Relaxed structures from a DFT study of Cl at the coincidence interface of Ru(0001) with two sheets of graphene

They can include metastable forms and reference structures, such as a clean host or a free molecule. Learned potentials proposed many of the starting structures, and made any amorphous part.

A periodic cell (C64ClRu91), relaxed in r2SCAN+rVV10 with the first 45 atoms held:
156
Lattice="9.4387 2.3355 0 -6.7419 7.0064 0 -5.3935 1.557 21.6788" pbc="T T T"
C 0.652 2.34 15.32
C -6.762 7.011 15.32
C -4.403 7.597 15.32
C -5.752 7.985 15.275
C -1.706 1.754 15.358
C -3.054 2.145 15.386
C -0.696 2.728 15.373
C 3.01 2.925 15.358
C 1.661 3.314 15.373
C -3.391 3.509 15.397
C 5.372 3.507 15.397
C -4.739 3.899 15.386
C 4.023 3.898 15.386
C -5.076 5.262 15.358
C 3.686 5.261 15.397
C -6.424 5.65 15.373
C -4.065 6.236 15.373
C -8.11 7.398 15.373
C -3.393 8.57 15.373
C -1.033 4.089 15.487
C -2.381 4.481 15.474
C 1.326 4.673 15.488
C 2.339 5.649 15.474
C -2.72 5.847 15.488
C 2.005 7.013 15.487
C -2.046 8.182 15.487
C 0.319 8.764 15.488
C -1.033 9.153 15.474
C -0.021 5.062 15.56
C -0.358 6.428 15.624
C -1.71 6.819 15.56
C 0.657 7.403 15.56
Ru -3.054 1.765 18.671
Ru -7.096 4.091 18.667
Ru -4.411 4.089 18.671
Ru -1.71 4.089 18.667
Ru 1.001 4.087 18.668
Ru 3.694 4.088 18.671
Ru -8.449 6.44 18.668
Ru -5.756 6.429 18.675
Ru -3.065 6.421 18.668
Ru -0.358 6.428 18.653
Ru -7.097 8.766 18.675
Ru -4.402 8.759 18.675
Ru -1.707 8.768 18.667
Ru -0.367 0.211 1.138
Ru -1.714 2.547 1.135
Ru 0.983 2.547 1.135
Ru 6.377 2.548 1.134
Ru 3.682 2.55 1.136
Ru -3.06 4.88 1.136
Ru -0.365 4.883 1.142
Ru 2.333 4.884 1.141
Ru 5.029 4.882 1.13
Ru -4.409 7.218 1.134
Ru -1.713 7.219 1.134
Ru 0.984 7.217 1.143
Ru 3.682 7.216 1.131
Ru 0.98 0.994 3.253
Ru -3.063 3.329 3.253
Ru -0.37 3.328 3.257
Ru 2.331 3.333 3.255
Ru 5.026 3.334 3.253
Ru 7.721 3.329 3.252
Ru -4.411 5.666 3.25
Ru -1.715 5.663 3.256
Ru 0.981 5.666 3.251
Ru 3.681 5.665 3.256
Ru -3.066 8.005 3.251
Ru -0.368 8.005 3.258
Ru 2.329 8.003 3.256
Ru -1.73 7.232 5.346
Ru 3.679 7.232 5.348
Ru -1.728 2.547 5.383
Ru 0.982 2.552 5.351
Ru 3.679 2.558 5.38
Ru 6.367 2.572 5.383
Ru -3.076 4.886 5.378
Ru -0.379 4.881 5.374
Ru 2.337 4.89 5.376
Ru 5.032 4.891 5.384
Ru -7.114 7.238 5.378
Ru -4.417 7.229 5.37
Ru 0.975 7.241 5.372
Ru -1.72 0.991 7.517
Ru -3.056 3.338 7.51
Ru -0.377 3.295 7.479
Ru 2.327 3.316 7.482
Ru 5.003 3.348 7.518
Ru -4.422 5.685 7.488
Ru -1.753 5.687 7.461
Ru 0.974 5.678 7.453
Ru 3.701 5.698 7.478
Ru -5.762 8.013 7.486
Ru -3.077 8.017 7.494
Ru -0.412 8.033 7.463
Ru 2.35 8.033 7.462
Ru -0.574 4.793 9.433
Ru 0.971 7.461 9.431
Ru 2.48 4.815 9.455
Ru -4.404 7.245 9.532
Ru -1.73 7.241 9.519
Ru -1.73 2.567 9.614
Ru 0.965 2.553 9.564
Ru 3.675 2.57 9.623
Ru -5.739 4.91 9.552
Ru -3.093 4.901 9.575
Ru 5.004 4.906 9.57
Ru -7.096 7.229 9.616
Ru -0.376 9.573 9.583
Cl 0.921 5.711 10.643
C -1.714 1.552 11.842
C -4.398 7.376 11.774
C -2.02 2.932 11.94
C -3.397 3.307 11.864
C 5.362 3.284 11.871
C -3.723 4.671 11.906
C 4.994 4.672 11.867
C -5.128 5.027 11.936
C -5.442 6.395 11.858
C -7.104 8.166 11.852
C -4.749 8.766 11.917
C -0.03 9.871 11.9
C 0.653 2.179 11.968
C -6.802 6.78 11.963
C -2.391 9.313 11.954
C 3.001 2.733 12.07
C -3.047 6.981 12.097
C -2.711 5.627 12.22
C -2.034 7.939 12.171
C 3.671 5.053 12.308
C 0.316 3.494 12.449
C -1.031 3.885 12.384
C -6.105 4.079 12.388
C 2.672 4.075 12.444
C -7.788 5.826 12.408
C 0.306 8.542 12.351
C -0.707 7.575 12.527
C -1.388 5.239 12.566
C 2.013 6.821 12.712
C 1.333 4.437 12.754
C -0.386 6.222 12.815
C 0.992 5.829 12.933
Ru -4.406 2.539 20.701
Ru -1.711 2.544 20.698
Ru -5.757 4.874 20.701
Ru -3.058 4.875 20.699
Ru -0.361 4.877 20.691
Ru 2.338 4.876 20.695
Ru -9.799 7.213 20.697
Ru -7.105 7.211 20.699
Ru -4.405 7.209 20.693
Ru -1.708 7.209 20.694
Ru 0.986 7.211 20.691
Ru -5.752 9.548 20.699
Ru -3.055 9.546 20.701

A periodic cell (C64ClRu90), relaxed in r2SCAN+rVV10 with the first 45 atoms held:
155
Lattice="9.4387 2.3355 0 -6.7419 7.0064 0 -5.3935 1.557 21.6788" pbc="T T T"
C 0.652 2.34 15.32
C -6.762 7.011 15.32
C -4.403 7.597 15.32
C -5.752 7.985 15.275
C -1.706 1.754 15.358
C -3.054 2.145 15.386
C -0.696 2.728 15.373
C 3.01 2.925 15.358
C 1.661 3.314 15.373
C -3.391 3.509 15.397
C 5.372 3.507 15.397
C -4.739 3.899 15.386
C 4.023 3.898 15.386
C -5.076 5.262 15.358
C 3.686 5.261 15.397
C -6.424 5.65 15.373
C -4.065 6.236 15.373
C -8.11 7.398 15.373
C -3.393 8.57 15.373
C -1.033 4.089 15.487
C -2.381 4.481 15.474
C 1.326 4.673 15.488
C 2.339 5.649 15.474
C -2.72 5.847 15.488
C 2.005 7.013 15.487
C -2.046 8.182 15.487
C 0.319 8.764 15.488
C -1.033 9.153 15.474
C -0.021 5.062 15.56
C -0.358 6.428 15.624
C -1.71 6.819 15.56
C 0.657 7.403 15.56
Ru -3.054 1.765 18.671
Ru -7.096 4.091 18.667
Ru -4.411 4.089 18.671
Ru -1.71 4.089 18.667
Ru 1.001 4.087 18.668
Ru 3.694 4.088 18.671
Ru -8.449 6.44 18.668
Ru -5.756 6.429 18.675
Ru -3.065 6.421 18.668
Ru -0.358 6.428 18.653
Ru -7.097 8.766 18.675
Ru -4.402 8.759 18.675
Ru -1.707 8.768 18.667
Ru -0.359 0.201 1.163
Ru -1.709 2.54 1.155
Ru 0.988 2.54 1.158
Ru 3.687 2.54 1.163
Ru 6.381 2.538 1.162
Ru -3.054 4.872 1.158
Ru -0.359 4.874 1.177
Ru 2.337 4.873 1.158
Ru 5.035 4.874 1.156
Ru -4.402 7.21 1.16
Ru -1.705 7.21 1.157
Ru 0.988 7.207 1.156
Ru 3.688 7.207 1.16
Ru 0.992 0.982 3.288
Ru -3.056 3.318 3.304
Ru -0.36 3.317 3.292
Ru 2.335 3.321 3.302
Ru 5.035 3.321 3.294
Ru 7.728 3.316 3.285
Ru -4.404 5.652 3.283
Ru -1.706 5.653 3.29
Ru 0.99 5.652 3.289
Ru 3.69 5.651 3.289
Ru -3.057 7.991 3.289
Ru -0.36 7.986 3.303
Ru 2.34 7.988 3.286
Ru -1.709 2.54 5.419
Ru 0.99 2.541 5.416
Ru 3.677 2.547 5.426
Ru 6.38 2.538 5.423
Ru -3.056 4.873 5.429
Ru -0.359 4.867 5.437
Ru 2.34 4.872 5.427
Ru 5.04 4.877 5.432
Ru -7.103 7.214 5.412
Ru -4.402 7.205 5.414
Ru -1.711 7.211 5.418
Ru 0.99 7.214 5.413
Ru 3.691 7.207 5.417
Ru -1.706 0.972 7.538
Ru -0.367 3.332 7.539
Ru 5.023 3.305 7.538
Ru -1.711 5.625 7.522
Ru 0.995 5.636 7.516
Ru 3.681 5.659 7.543
Ru -5.754 7.978 7.522
Ru -3.066 8.007 7.536
Ru 2.353 7.994 7.527
Ru -3.032 3.321 7.567
Ru 2.32 3.324 7.575
Ru -4.405 5.659 7.551
Ru -0.362 7.98 7.551
Ru -1.714 2.49 9.621
Ru 0.965 2.514 9.607
Ru 3.704 2.532 9.638
Ru -5.723 4.87 9.611
Ru -3.13 4.856 9.646
Ru 5.014 4.871 9.554
Ru -7.103 7.176 9.572
Ru -4.396 7.25 9.58
Ru -1.743 7.258 9.583
Ru 1.03 7.279 9.577
Ru -0.343 9.569 9.595
Ru 2.383 4.851 9.653
Cl -0.322 5.417 9.976
C -4.469 2.53 11.777
C -5.483 6.607 11.809
C -6.858 6.991 11.819
C -4.445 7.566 11.828
C -7.168 8.375 11.837
C -4.81 8.951 11.839
C -1.773 1.764 11.866
C 0.586 2.366 11.913
C 2.947 2.915 11.871
C -3.439 3.513 11.934
C 5.309 3.483 11.854
C -5.149 5.242 11.867
C 3.598 5.255 11.917
C -9.53 7.748 11.896
C -2.447 9.505 11.931
C -6.179 4.285 12.007
C 2.578 4.297 11.983
C -3.764 4.87 11.979
C -2.086 3.128 12.067
C -7.86 6.021 12.177
C -3.106 7.181 12.182
C -2.102 8.149 12.236
C 0.251 3.697 12.328
C -2.768 5.827 12.32
C 1.917 7.003 12.29
C 0.24 8.742 12.254
C -1.093 4.075 12.424
C 1.255 4.668 12.371
C -0.763 7.779 12.485
C -1.442 5.436 12.587
C 0.929 6.028 12.552
C -0.426 6.419 12.666
Ru -4.404 2.535 20.716
Ru -1.708 2.541 20.712
Ru -5.754 4.873 20.709
Ru -3.056 4.87 20.711
Ru -0.358 4.873 20.704
Ru 2.339 4.87 20.709
Ru -9.798 7.208 20.71
Ru -7.101 7.206 20.706
Ru -4.405 7.203 20.705
Ru -1.705 7.206 20.705
Ru 0.988 7.207 20.707
Ru -5.751 9.545 20.712
Ru -3.051 9.542 20.712

A slab (C64ClRu91), relaxed in r2SCAN+rVV10 with the first 45 atoms held:
156
Lattice="9.4387 2.3355 0 -6.7419 7.0064 0 0 0 32.23" pbc="T T F"
C 0.99 0.979 9.718
C 2.339 0.591 9.763
C 3.349 1.564 9.815
C 0.652 2.34 9.763
C 9.419 2.34 9.763
C -0.696 2.728 9.815
C 8.071 2.727 9.815
C 3.01 2.925 9.8
C 1.661 3.314 9.815
C 5.372 3.507 9.839
C 4.023 3.898 9.829
C 7.733 4.089 9.8
C 6.385 4.48 9.829
C 3.686 5.261 9.839
C 6.048 5.844 9.839
C -4.065 6.236 9.815
C 4.7 6.234 9.829
C 4.363 7.597 9.8
C 3.015 7.985 9.815
C 4.696 1.176 9.93
C 7.061 1.758 9.931
C 5.709 2.147 9.916
C -1.033 4.089 9.93
C -2.381 4.481 9.916
C 1.326 4.673 9.931
C 2.339 5.649 9.916
C -2.72 5.847 9.931
C 2.005 7.013 9.93
C -0.021 5.062 10.002
C -1.71 6.819 10.002
C 0.657 7.403 10.002
C -0.358 6.428 10.066
Ru -0.355 1.76 13.117
Ru 2.34 1.753 13.117
Ru 5.035 1.762 13.11
Ru -1.71 4.089 13.11
Ru 1.001 4.087 13.111
Ru 3.694 4.088 13.114
Ru 6.385 4.1 13.114
Ru -5.756 6.429 13.117
Ru -3.065 6.421 13.111
Ru -0.358 6.428 13.096
Ru 2.343 6.426 13.11
Ru 5.028 6.424 13.114
Ru 0.99 8.775 13.111
C -0.33 1.299 6.485
C 2.029 1.883 6.485
C 0.681 2.272 6.486
C 4.389 2.466 6.507
C 3.041 2.856 6.497
C -2.015 3.05 6.505
C 6.749 3.05 6.507
C 5.4 3.439 6.508
C 0.344 3.634 6.506
C -1.004 4.023 6.515
C 7.76 4.023 6.497
C 2.704 4.218 6.505
C 1.355 4.607 6.516
C -3.701 4.802 6.505
C 5.063 4.802 6.504
C 3.715 5.191 6.507
C -1.341 5.386 6.529
C -2.69 5.775 6.517
C 6.075 5.775 6.506
C 1.018 5.97 6.529
C -0.33 6.359 6.537
C -5.387 6.554 6.486
C 3.378 6.554 6.506
C 2.03 6.943 6.517
C -3.027 7.137 6.508
C -4.375 7.526 6.487
C 4.389 7.527 6.497
C -0.667 7.721 6.531
C -2.016 8.11 6.518
C 1.693 8.305 6.509
C 0.344 8.694 6.518
C 2.704 9.278 6.488
Ru -1.706 2.538 15.158
Ru 0.993 2.536 15.156
Ru 3.69 2.534 15.158
Ru 6.384 2.536 15.156
Ru 9.079 2.535 15.156
Ru -3.055 4.868 15.157
Ru -0.357 4.872 15.151
Ru 2.341 4.87 15.157
Ru 5.036 4.87 15.162
Ru -4.402 7.204 15.156
Ru -1.704 7.204 15.151
Ru 0.989 7.205 15.151
Ru 3.686 7.203 15.158
Ru -0.358 1.756 17.288
Ru 2.338 1.755 17.289
Ru 5.036 1.755 17.287
Ru -1.705 4.093 17.287
Ru 0.989 4.092 17.286
Ru 3.687 4.091 17.29
Ru 6.384 4.091 17.29
Ru -5.752 6.427 17.29
Ru -3.054 6.427 17.287
Ru -0.358 6.427 17.284
Ru 2.337 6.427 17.287
Ru 5.035 6.428 17.29
Ru 0.99 8.761 17.287
Ru -1.708 2.533 19.422
Ru 0.991 2.534 19.42
Ru 3.689 2.534 19.422
Ru 6.381 2.534 19.422
Ru 9.08 2.533 19.42
Ru -3.055 4.868 19.421
Ru -0.358 4.869 19.421
Ru 2.339 4.868 19.422
Ru 5.035 4.866 19.422
Ru -4.404 7.205 19.421
Ru -1.706 7.206 19.422
Ru 0.989 7.204 19.421
Ru 3.687 7.204 19.421
Ru -0.36 1.757 21.553
Ru 2.34 1.759 21.559
Ru 5.035 1.754 21.567
Ru -1.708 4.092 21.554
Ru 0.99 4.089 21.554
Ru 3.686 4.092 21.567
Ru 6.385 4.092 21.567
Ru -5.752 6.427 21.555
Ru -3.054 6.428 21.554
Ru -0.357 6.428 21.554
Ru 2.338 6.425 21.554
Ru 5.036 6.424 21.56
Ru 0.987 8.763 21.559
Ru -1.699 2.54 23.69
Ru 0.99 2.532 23.692
Ru 3.681 2.53 23.689
Ru 6.392 2.532 23.689
Ru 9.078 2.536 23.685
Ru -3.055 4.872 23.691
Ru -0.357 4.87 23.695
Ru 2.331 4.872 23.689
Ru 5.035 4.878 23.689
Ru -4.4 7.208 23.685
Ru -1.704 7.197 23.69
Ru 0.993 7.206 23.692
Ru 3.688 7.202 23.684
Ru 2.302 1.736 25.729
Ru -0.346 1.757 25.73
Ru 5.041 1.759 25.745
Ru -1.696 4.103 25.731
Ru 0.976 4.096 25.731
Ru 3.686 4.086 25.744
Ru 6.379 4.098 25.745
Ru -5.751 6.428 25.731
Ru -3.061 6.418 25.729
Ru -0.354 6.414 25.732
Ru 2.332 6.439 25.73
Ru 5.035 6.47 25.728
Ru 1.027 8.743 25.729
Cl 5.035 3.313 27.672

A slab (C64ClRu91), relaxed in r2SCAN+rVV10 with the first 45 atoms held:
156
Lattice="9.4387 2.3355 0 -6.7419 7.0064 0 0 0 32.23" pbc="T T F"
C 0.99 0.979 9.718
C 2.339 0.591 9.763
C 3.349 1.564 9.815
C 0.652 2.34 9.763
C 9.419 2.34 9.763
C -0.696 2.728 9.815
C 8.071 2.727 9.815
C 3.01 2.925 9.8
C 1.661 3.314 9.815
C 5.372 3.507 9.839
C 4.023 3.898 9.829
C 7.733 4.089 9.8
C 6.385 4.48 9.829
C 3.686 5.261 9.839
C 6.048 5.844 9.839
C -4.065 6.236 9.815
C 4.7 6.234 9.829
C 4.363 7.597 9.8
C 3.015 7.985 9.815
C 4.696 1.176 9.93
C 7.061 1.758 9.931
C 5.709 2.147 9.916
C -1.033 4.089 9.93
C -2.381 4.481 9.916
C 1.326 4.673 9.931
C 2.339 5.649 9.916
C -2.72 5.847 9.931
C 2.005 7.013 9.93
C -0.021 5.062 10.002
C -1.71 6.819 10.002
C 0.657 7.403 10.002
C -0.358 6.428 10.066
Ru -0.355 1.76 13.117
Ru 2.34 1.753 13.117
Ru 5.035 1.762 13.11
Ru -1.71 4.089 13.11
Ru 1.001 4.087 13.111
Ru 3.694 4.088 13.114
Ru 6.385 4.1 13.114
Ru -5.756 6.429 13.117
Ru -3.065 6.421 13.111
Ru -0.358 6.428 13.096
Ru 2.343 6.426 13.11
Ru 5.028 6.424 13.114
Ru 0.99 8.775 13.111
C 2.33 0.582 6.473
C 4.69 1.166 6.502
C -0.367 1.361 6.472
C 7.05 1.75 6.503
C 1.993 1.945 6.472
C 0.645 2.334 6.473
C 9.409 2.334 6.473
C 4.353 2.529 6.492
C 3.004 2.918 6.483
C -2.052 3.113 6.492
C 6.713 3.113 6.492
C 5.364 3.502 6.493
C 0.308 3.696 6.494
C -1.041 4.085 6.503
C 7.724 4.086 6.483
C 2.667 4.28 6.492
C 1.319 4.669 6.503
C -3.737 4.864 6.492
C 5.027 4.864 6.49
C 3.679 5.253 6.493
C -1.378 5.448 6.515
C -2.726 5.837 6.502
C 6.038 5.837 6.493
C 0.982 6.032 6.515
C -0.366 6.421 6.522
C -5.423 6.616 6.472
C 3.341 6.616 6.492
C 1.993 7.005 6.503
C -3.063 7.2 6.493
C 4.353 7.589 6.483
C -0.704 7.784 6.515
C 1.656 8.368 6.493
Ru -1.707 2.538 15.159
Ru 0.993 2.536 15.156
Ru 3.69 2.534 15.159
Ru 6.385 2.537 15.158
Ru 9.079 2.535 15.156
Ru -3.055 4.869 15.157
Ru -0.357 4.872 15.151
Ru 2.341 4.87 15.156
Ru 5.036 4.869 15.163
Ru -4.402 7.203 15.151
Ru -1.704 7.204 15.151
Ru 0.989 7.205 15.151
Ru 3.686 7.204 15.159
Ru -0.359 1.757 17.286
Ru 2.339 1.754 17.289
Ru 5.037 1.755 17.285
Ru -1.705 4.093 17.289
Ru 0.99 4.093 17.288
Ru 3.685 4.091 17.291
Ru 6.384 4.091 17.291
Ru -5.751 6.427 17.289
Ru -3.054 6.428 17.287
Ru -0.358 6.426 17.286
Ru 2.335 6.427 17.289
Ru 5.035 6.426 17.288
Ru 0.989 8.76 17.288
Ru -1.707 2.534 19.421
Ru 0.992 2.533 19.421
Ru 3.686 2.532 19.423
Ru 6.384 2.533 19.422
Ru 9.081 2.533 19.422
Ru -3.055 4.871 19.423
Ru -0.358 4.869 19.422
Ru 2.338 4.869 19.422
Ru 5.035 4.869 19.422
Ru -4.403 7.204 19.416
Ru -1.708 7.203 19.422
Ru 0.989 7.204 19.422
Ru 3.686 7.206 19.422
Ru -0.356 1.756 21.552
Ru 2.339 1.758 21.564
Ru 5.034 1.755 21.552
Ru -1.71 4.093 21.56
Ru 0.99 4.087 21.561
Ru 3.687 4.087 21.56
Ru 6.384 4.092 21.555
Ru -5.754 6.427 21.564
Ru -3.054 6.425 21.564
Ru -0.362 6.429 21.56
Ru 2.342 6.429 21.56
Ru 5.035 6.429 21.552
Ru 0.993 8.765 21.56
Ru -1.705 2.536 23.689
Ru 0.991 2.538 23.695
Ru 3.687 2.539 23.693
Ru 6.385 2.533 23.689
Ru 9.078 2.532 23.694
Ru -3.05 4.869 23.694
Ru -0.354 4.869 23.686
Ru 2.339 4.875 23.686
Ru 5.035 4.87 23.689
Ru -4.402 7.206 23.669
Ru -1.702 7.204 23.695
Ru 0.987 7.203 23.686
Ru 3.685 7.203 23.695
Ru -0.4 1.778 25.722
Ru 5.074 1.783 25.722
Ru -1.698 4.092 25.73
Ru 0.994 4.106 25.733
Ru 3.684 4.101 25.73
Ru 6.384 4.092 25.734
Ru -0.348 6.418 25.733
Ru 2.325 6.425 25.733
Ru 5.039 6.382 25.722
Ru 0.985 8.757 25.73
Ru 2.336 1.765 25.753
Ru -5.756 6.421 25.753
Ru -3.047 6.428 25.753
Cl -4.404 7.208 27.664

A slab (C64ClRu90), relaxed in r2SCAN+rVV10 with the first 45 atoms held:
155
Lattice="9.4387 2.3355 0 -6.7419 7.0064 0 0 0 32.23" pbc="T T F"
C 0.99 0.979 9.718
C 2.339 0.591 9.763
C 3.349 1.564 9.815
C 0.652 2.34 9.763
C 9.419 2.34 9.763
C -0.696 2.728 9.815
C 8.071 2.727 9.815
C 3.01 2.925 9.8
C 1.661 3.314 9.815
C 5.372 3.507 9.839
C 4.023 3.898 9.829
C 7.733 4.089 9.8
C 6.385 4.48 9.829
C 3.686 5.261 9.839
C 6.048 5.844 9.839
C -4.065 6.236 9.815
C 4.7 6.234 9.829
C 4.363 7.597 9.8
C 3.015 7.985 9.815
C 4.696 1.176 9.93
C 7.061 1.758 9.931
C 5.709 2.147 9.916
C -1.033 4.089 9.93
C -2.381 4.481 9.916
C 1.326 4.673 9.931
C 2.339 5.649 9.916
C -2.72 5.847 9.931
C 2.005 7.013 9.93
C -0.021 5.062 10.002
C -1.71 6.819 10.002
C 0.657 7.403 10.002
C -0.358 6.428 10.066
Ru -0.355 1.76 13.117
Ru 2.34 1.753 13.117
Ru 5.035 1.762 13.11
Ru -1.71 4.089 13.11
Ru 1.001 4.087 13.111
Ru 3.694 4.088 13.114
Ru 6.385 4.1 13.114
Ru -5.756 6.429 13.117
Ru -3.065 6.421 13.111
Ru -0.358 6.428 13.096
Ru 2.343 6.426 13.11
Ru 5.028 6.424 13.114
Ru 0.99 8.775 13.111
C 2.279 0.582 6.471
C 4.638 1.166 6.5
C -0.418 1.36 6.471
C 6.998 1.749 6.502
C 1.941 1.944 6.471
C 0.593 2.333 6.472
C 9.358 2.333 6.473
C 4.301 2.528 6.49
C 2.953 2.917 6.482
C -2.104 3.112 6.49
C 6.661 3.112 6.49
C 5.312 3.501 6.491
C 0.256 3.696 6.493
C -1.092 4.085 6.501
C 7.672 4.085 6.482
C 2.616 4.279 6.492
C 1.267 4.669 6.503
C -3.789 4.864 6.489
C 4.975 4.863 6.489
C 3.627 5.253 6.492
C -1.429 5.447 6.513
C -2.778 5.836 6.499
C 5.987 5.836 6.491
C 0.93 6.031 6.515
C -0.418 6.42 6.52
C -5.475 6.615 6.471
C 3.29 6.615 6.492
C 1.942 7.004 6.503
C -3.115 7.199 6.49
C 4.301 7.588 6.482
C -0.755 7.783 6.513
C 1.604 8.367 6.493
Ru -1.707 2.538 15.158
Ru 0.992 2.536 15.156
Ru 3.69 2.535 15.16
Ru 6.383 2.537 15.158
Ru 9.081 2.534 15.152
Ru -3.056 4.869 15.158
Ru -0.357 4.872 15.151
Ru 2.34 4.869 15.157
Ru 5.036 4.87 15.164
Ru -4.404 7.202 15.152
Ru -1.704 7.205 15.151
Ru 0.99 7.205 15.152
Ru 3.686 7.206 15.154
Ru -0.356 1.757 17.286
Ru 2.338 1.756 17.286
Ru 5.036 1.754 17.287
Ru -1.706 4.094 17.288
Ru 0.989 4.093 17.288
Ru 3.686 4.092 17.29
Ru 6.385 4.093 17.288
Ru -5.752 6.428 17.303
Ru -3.054 6.426 17.283
Ru -0.357 6.428 17.285
Ru 2.337 6.429 17.285
Ru 5.034 6.429 17.287
Ru 0.99 8.761 17.284
Ru -1.707 2.536 19.419
Ru 0.991 2.532 19.433
Ru 3.688 2.533 19.42
Ru 6.384 2.535 19.418
Ru 9.082 2.535 19.419
Ru -3.056 4.87 19.433
Ru -0.358 4.869 19.422
Ru 2.337 4.868 19.42
Ru 5.035 4.869 19.419
Ru -4.406 7.206 19.419
Ru -1.705 7.203 19.419
Ru 0.989 7.205 19.434
Ru 3.687 7.208 19.42
Ru 2.339 1.748 21.562
Ru 5.041 1.75 21.552
Ru -0.359 1.753 21.562
Ru -1.708 4.09 21.553
Ru 0.993 4.088 21.56
Ru 3.682 4.09 21.551
Ru 6.38 4.088 21.55
Ru -5.751 6.428 21.576
Ru -3.067 6.428 21.554
Ru -0.358 6.427 21.556
Ru 2.348 6.431 21.553
Ru 5.027 6.429 21.554
Ru 1 8.767 21.556
Ru -1.724 2.536 23.671
Ru 0.99 2.541 23.696
Ru 3.708 2.52 23.666
Ru 6.393 2.545 23.682
Ru 9.108 2.516 23.689
Ru -3.048 4.866 23.69
Ru -0.359 4.863 23.675
Ru 2.342 4.863 23.683
Ru 5.012 4.858 23.686
Ru -4.43 7.187 23.691
Ru -1.708 7.201 23.681
Ru 0.994 7.203 23.686
Ru 3.692 7.249 23.695
Ru -0.355 1.752 25.746
Ru 2.33 1.757 25.744
Ru 5.107 1.765 25.716
Ru -1.654 4.035 25.729
Ru 3.666 4 25.72
Ru 6.324 4.128 25.721
Ru 0.999 4.19 25.735
Ru -3.028 6.414 25.718
Ru -0.415 6.402 25.73
Ru 2.358 6.41 25.709
Ru 5.028 6.409 25.709
Ru 0.969 8.747 25.715
Cl 0.993 0.928 27.551

A slab (C64ClRu91), relaxed in r2SCAN+rVV10 with the first 45 atoms held:
156
Lattice="9.4387 2.3355 0 -6.7419 7.0064 0 0 0 32.23" pbc="T T F"
C 0.99 0.979 9.718
C 2.339 0.591 9.763
C 3.349 1.564 9.815
C 0.652 2.34 9.763
C 9.419 2.34 9.763
C -0.696 2.728 9.815
C 8.071 2.727 9.815
C 3.01 2.925 9.8
C 1.661 3.314 9.815
C 5.372 3.507 9.839
C 4.023 3.898 9.829
C 7.733 4.089 9.8
C 6.385 4.48 9.829
C 3.686 5.261 9.839
C 6.048 5.844 9.839
C -4.065 6.236 9.815
C 4.7 6.234 9.829
C 4.363 7.597 9.8
C 3.015 7.985 9.815
C 4.696 1.176 9.93
C 7.061 1.758 9.931
C 5.709 2.147 9.916
C -1.033 4.089 9.93
C -2.381 4.481 9.916
C 1.326 4.673 9.931
C 2.339 5.649 9.916
C -2.72 5.847 9.931
C 2.005 7.013 9.93
C -0.021 5.062 10.002
C -1.71 6.819 10.002
C 0.657 7.403 10.002
C -0.358 6.428 10.066
Ru -0.355 1.76 13.117
Ru 2.34 1.753 13.117
Ru 5.035 1.762 13.11
Ru -1.71 4.089 13.11
Ru 1.001 4.087 13.111
Ru 3.694 4.088 13.114
Ru 6.385 4.1 13.114
Ru -5.756 6.429 13.117
Ru -3.065 6.421 13.111
Ru -0.358 6.428 13.096
Ru 2.343 6.426 13.11
Ru 5.028 6.424 13.114
Ru 0.99 8.775 13.111
Cl 0.351 3.815 3.642
C -0.3 1.327 6.5
C -1.648 1.716 6.505
C 2.058 1.911 6.501
C 0.711 2.299 6.515
C 4.417 2.494 6.504
C 3.069 2.884 6.506
C -1.985 3.079 6.525
C 6.779 3.079 6.503
C -3.334 3.467 6.513
C 5.43 3.467 6.503
C 0.374 3.662 6.537
C 2.732 4.246 6.524
C 1.385 4.635 6.55
C -3.671 4.829 6.509
C 5.093 4.829 6.504
C -5.02 5.219 6.495
C 3.744 5.218 6.512
C -2.659 5.802 6.524
C -0.3 6.385 6.55
C -5.357 6.581 6.486
C 3.407 6.581 6.507
C -6.706 6.971 6.489
C 2.058 6.969 6.522
C -2.997 7.165 6.508
C -4.346 7.555 6.49
C -0.637 7.747 6.529
C -1.986 8.138 6.514
C 1.722 8.332 6.506
C 0.374 8.722 6.513
C -0.976 4.051 6.55
C -1.312 5.412 6.551
C 1.048 5.996 6.55
Ru -0.357 4.872 15.149
Ru -1.705 7.205 15.149
Ru 0.989 7.205 15.15
Ru -1.706 2.537 15.157
Ru 0.993 2.536 15.154
Ru 3.69 2.534 15.157
Ru 6.384 2.536 15.155
Ru 9.079 2.535 15.155
Ru -3.055 4.869 15.155
Ru 2.341 4.87 15.155
Ru 5.036 4.87 15.161
Ru -4.402 7.204 15.154
Ru 3.686 7.204 15.157
Ru -0.358 1.757 17.288
Ru 2.339 1.756 17.288
Ru 5.036 1.754 17.287
Ru -1.706 4.093 17.287
Ru 0.989 4.093 17.286
Ru 3.686 4.091 17.289
Ru 6.384 4.091 17.289
Ru -5.752 6.427 17.288
Ru -3.054 6.427 17.286
Ru -0.358 6.427 17.283
Ru 2.337 6.427 17.287
Ru 5.035 6.428 17.289
Ru 0.989 8.761 17.286
Ru -1.707 2.534 19.421
Ru 0.99 2.534 19.42
Ru 3.687 2.533 19.421
Ru 6.384 2.533 19.421
Ru 9.08 2.534 19.421
Ru -3.055 4.869 19.421
Ru -0.358 4.869 19.421
Ru 2.338 4.869 19.421
Ru 5.035 4.869 19.422
Ru -4.403 7.204 19.421
Ru -1.706 7.204 19.421
Ru 0.99 7.204 19.421
Ru 3.686 7.204 19.421
Ru -0.358 1.756 21.558
Ru 2.338 1.756 21.558
Ru 5.035 1.756 21.558
Ru -1.706 4.092 21.558
Ru 0.99 4.092 21.558
Ru 3.687 4.091 21.558
Ru 6.384 4.092 21.558
Ru -5.752 6.427 21.558
Ru -3.055 6.427 21.558
Ru -0.358 6.427 21.558
Ru 2.338 6.427 21.558
Ru 5.035 6.427 21.558
Ru 0.99 8.763 21.558
Ru -1.705 2.535 23.688
Ru 0.991 2.535 23.688
Ru 3.688 2.535 23.688
Ru 6.385 2.535 23.688
Ru 9.082 2.535 23.688
Ru -3.054 4.87 23.688
Ru -0.357 4.87 23.688
Ru 2.34 4.87 23.688
Ru 5.036 4.87 23.688
Ru -4.402 7.206 23.688
Ru -1.705 7.205 23.688
Ru 0.991 7.206 23.689
Ru 3.688 7.206 23.688
Ru -0.358 1.758 25.733
Ru 2.339 1.757 25.733
Ru 5.036 1.757 25.733
Ru -1.706 4.093 25.733
Ru 0.991 4.093 25.733
Ru 3.688 4.093 25.733
Ru 6.384 4.093 25.733
Ru -5.751 6.428 25.733
Ru -3.054 6.428 25.733
Ru -0.358 6.428 25.733
Ru 2.339 6.428 25.733
Ru 5.036 6.428 25.733
Ru 0.991 8.764 25.733
